Rb2SrUSe4 (P2/m) | r²SCAN+rVV10 | electron DOS effective mass 2.5 m_0 | electron effective density of states (Nc) at 300 K 1e+20 per cm³ | E(next same-spin CB) − E(lowest CB) 0.20 eV | separation between E_c↑ and E_c↓ 0.97 eV | hole effective mass m_h* 2.2 m_0 | density-of-states mass m_d* for holes 2.3 m_0